Calculated properties

| Compound | Space group | System | lab value | Functional | Result |
|---|---|---|---|---|---|
| beta-GaAgO2 | - | - | band gap 2.18 eV (β, cristobalite structure) | HSE06 hybrid DFT | calculated band gap 1.86 eV |
| TlLaSe2 | Fd-3m | - | - | r²SCAN+rVV10 | volume 31.5 Å³/atom |
| K4Cu3Cl8 | Cmmm | - | - | r²SCAN+rVV10 | largest atomic moment 0.55 μB; magnetisation 0.00 T; lead of parallel spins over the best other order -5 meV per magnetic atom |
| Ga3Mn | Pm-3m, no. 221 | - | - | r2SCAN meta-GGA | volume 15.7 Å³/atom |
| La2OsI2 | P-3m1 | - | - | GGA-PBE | net magnetic moment 0.00 μB/atom |
| anti-Ruddlesden-Popper Ca4Sb2O | I4/mmm | - | - | r²SCAN+rVV10 | Fröhlich coupling α of the electrons 1.01; binding of the electrons' large polaron 28.6 meV; mass of the electrons' large polaron 0.295 mₑ; Fröhlich coupling α of the holes 1.16; binding of the holes' large polaron 33.4 meV; mass of the holes' large polaron 0.481 mₑ |
| CoNiAc2O6 | R-3, no. 148 | - | - | r²SCAN+U | magnetisation 0.29 T; lead of parallel spins over the best other order 59 meV per magnetic atom |
| Co3NiBaO8 | R-3m, no. 166 | - | - | r²SCAN+U | formation energy -1.38 eV/atom |
| RbBrCl | I4/mmm, no. 139 | - | - | HSE06 hybrid DFT | calculated least direct gap 3.32 eV |
| MnCrSBr2 | Cm | - | - | r²SCAN+rVV10 | formation energy -1.03 eV/atom |
| InIr3NpLa | P-3m1, no. 164 | - | - | r2SCAN meta-GGA | net magnetic moment 0.00 μB/atom |
| BiPb2TlO4 | P4/nmm, no. 129 | - | - | HSE06 hybrid DFT | calculated least direct gap 2.74 eV |
| TaGaO4 | I41md, no. 109 | - | - | r2SCAN meta-GGA | net magnetic moment 0.00 μB/atom |
| SnMn2S4 | Cmmm, no. 65 | - | - | r2SCAN meta-GGA | calculated band gap 0.62 eV |
| NiCaSi | Pnma, no. 62 | no spin | - | r2SCAN meta-GGA | density 3.68 g/cm³; cohesive energy 4.32 eV/atom; states at Fermi level 0.49 per eV per atom |
| Al4BiSe5 | P1, no. 1 | - | - | r²SCAN+rVV10 | density 4.60 g/cm³; cohesive energy 3.88 eV/atom |